Formula, Space group, Case, Method, Result
RuRh3Co2, C2/m, +1.2% isotropic strain within the (001) plane, PBEsol, distance from ruthenium to the furthest atom in its first coordination sphere 2.664 Å; relative change in the (001) interplanar spacing -0.554 %
ordered RuGe0.5Si0.5, P21, +1.6% strain applied along the [010] axis, PBE, distance from ruthenium to the furthest atom in its first coordination sphere 2.989 Å; ⟨ε_⊥⟩ -0.563 %